First-principles data

| Crystal | Space group | Theory | Minimum optical phonon frequency ω_min at the Γ point (imaginary modes negative) [1/cm] |
|---|---|---|---|
| ThPo₂Br₂ | C2/m | GGA-PBEsol | 39.96 |
| MnCo4Ga5 | P4/mmm | GGA-PBEsol | 75.90 |
| Au6AgIn3 | P21/m | r²SCAN | 18.96 |
| Nb2RhAl3 | P63/mmc | GGA-PBEsol | 94.31 |
| Hg₃SSe₂ | Cc | PET-OMat-S (machine-learned potential) | 22.82 |
| AlZn₂Cu | I4/mmm | GGA-PBEsol | 122.5 |
| TiNbGe | P4/nmm | GGA-PBEsol | 97.75 |
| W₂ZrHfC₄ | C2/m | PET-MAD-S 1.6 (machine-learned potential) | 89.34 |
| RhNaSe₂ | R3̄m | PET-OMat-S (machine-learned potential) | 105.6 |
| Hf₂As | P6̄2m | PET-OMAD-S (machine-learned potential) | 61.08 |
| Co₂Ir₂Ru | R3̄m | GGA-PBEsol | 82.79 |
| Sn₃AuNi | P2₁/c | SevenNet-0 (machine-learned potential) | 26.53 |
| In₂AuPd | P4/mmm | PET-OMAD-S (machine-learned potential) | 52.79 |
| NiHf₂AsP | P6₃/mmc | GGA-PBEsol | 72.60 |
| WV₂ | P3̄m1 | SevenNet-l3i5 (machine-learned potential) | 100.5 |
| CsPtF6 | R-3m | PET-MAD-S 1.6 (machine-learned potential) | -34.45 |
| AgPdMgSr | R3m | GGA-PBEsol | 85.08 |
| CuIr₂Ta | I4/mmm | GGA-PBEsol | 136.9 |
| Cu₂MgBa | R3̄m | GGA-PBEsol | 63.05 |
| NiIr₂La₂ | Immm | MACE-MPA-0 (machine-learned potential) | 50.76 |
| NbAuS₃ | P2₁/m | rVV10 | 29.63 |
| Ag₂CaSiSe₄ | I222 | GGA-PBEsol | 25.68 |
| Tl₂O₂ClBr | Pmm2 | rVV10 | 35.04 |
| LaPd4Sn2 | P42/mnm | MACE-MPA-0 (machine-learned potential) | 27.00 |
| AgPd₃Ti₂ | P4/mmm | EAM (force field) | 64.64 |
| SnFe₃Ge | R3̄m | PET-OMat-S (machine-learned potential) | 90.26 |
| GaFeV | I4mm | GGA-PBEsol | 209.2 |
| Cu₂CaSrAs₂ | P3̄m1 | GGA-PBEsol | 82.09 |
| Cu₄NiCo | Cm | r²SCAN | 85.45 |
| CaSr₄Ba | P4/mmm | GGA-PBEsol | 49.93 |
| Pt2Pd5 | C2/m | PET-OMAD-S (machine-learned potential) | 90.68 |
| Ni₃Co₄ | Immm | EAM (force field) | 104.4 |